Formula & Symmetry & Case & Functional & Formation energy of the most stable exchange antisite pair [eV] \\
\hline
Ag$_{2}$NaKGeS$_{4}$ & F222 & elements: metals & r2SCAN+rVV10 & 0.01 \\
HfBeTe & Cmcm & - & r2SCAN+rVV10 & 4.54 \\
SnGa$_{2}$MgN$_{4}$ & I-42m & elements: metals & r2SCANh & 0.18 \\
rhombohedral Er$_2$InTe & R$\bar{3}$m, No. 166 & elements: metals & r2SCAN meta-GGA & 0.70 \\